## wurtzite HgSe
HSE results
theoretical band gap: 0.00 eV
lab value: HgSe (F-43m): band gap = 0.0 eV (zero-gap material)

## copper iron selenide CuFe2Se4 (Fd-3m)
HSE03 results
theoretical band gap: 0.00 eV